Calculated properties

With r2SCAN, we obtain for PbSrK2Ge2O7 (No. 143) (remark: doubtful: the cell and its end members may not have kept one structure) a K2Pb2Ge2O7–K2Sr2Ge2O7 mixing energy (P-3 endmembers as reference) of 2.770 meV per atom.